{"compound": "the gas-phase oxidative addition Ir(EtCp)(CO) + H2 → IrH2(EtCp)(CO)", "method": "ωB97X-D3(BJ)", "atomic charge of Ir in the first reactant from Hirshfeld population analysis [e]": 0.02, "reacting H–H bond distance in reactant 2 [Å]": 0.76, "Mayer bond order (MBO) of the second reactant's reacting H–H bond": 1.00}
{"compound": "the gas-phase reaction TiCp2Cl2 + NH3 → TiCp2Cl(NH2) + HCl", "method": "PBE0-D3(BJ)", "remark": "not checked against measurements", "reaction enthalpy ΔHr at T = 298 K [kJ mol⁻¹]": 85.2, "ΔrS(298 K, 1 bar) [J/(mol K)]": -2}
{"compound": "non-crystalline In–Ga–Zn oxide with [In]:[Ga]:[Zn] = 2:1:2", "system": "O atom (bonded to 2 Ga and 1 Zn; 2.87 Å from the defect) at an O vacancy (charge +2; the missing O was bonded to 2 Ga and 1 Zn; nearest metals Zn at 2.1 Å, Ga at 2.3 Å, Ga at 2.8 Å, Zn at 3.1 Å and In at 3.1 Å)", "method": "HSE06 on r2SCAN geometries", "remark": "such values missed their lab check; a learned potential made the glass", "¹⁷O C_Q [MHz]": 5.86}
{"compound": "dissociation step *CCHCHCC → *CHCC + *CHC on the (111) facet of Mo", "method": "RPBE//rev-vdW-DF2", "remark": "not checked against measurements", "ΔrE for separately adsorbed species [eV]": -0.26}
{"compound": "TaF5 on Ru(0001) precovered with 0.25 ML O in hcp sites, (2×2) cell", "system": "0.99 intact molecules per nm²", "method": "r2SCAN+rVV10", "shortest interfacial F-Ru bond, adsorbate F to substrate Ru [Å]": 2.21, "shortest interfacial Ta-O bond, adsorbate Ta to substrate O [Å]": 2.09, "largest change in Ta-F bond length on adsorption [Å]": 0.136}
{"compound": "bare Co(0001)", "system": "inhibitor layer of butylphosphonic acid (bound by BuPO3H2 → PC4H10O3* + ½ H2), 1.47 nm² cell", "method": "RPBE//r2SCAN+rVV10", "remark": "r2SCAN+rVV10 missed its lab check on layers' densities and losses", "saturation density of molecules, until sites are exhausted or further molecules bind over 1.4 eV more weakly than the first [molecules per nm²]": 4.8}
{"compound": "XeF2 on clean monoclinic ZrO2(-111)", "system": "0.75 intact molecules per nm²", "method": "rev-vdW-DF2//r2SCAN+rVV10", "remark": "not checked against measurements; at best metastable, as a reacted form is lower in r2SCAN+rVV10", "energy of adsorption, negative when adsorption is favorable [eV]": -0.74}
{"compound": "SiH4 adsorbed on α-quartz SiO2(0001) with 9.7 F per nm²", "system": "coverage 0.70 per nm², intact", "method": "RPA+rSE@PBEsol//r2SCAN+rVV10", "remark": "not checked against measurements", "energy of adsorption, negative when adsorption is favorable [eV]": -0.15}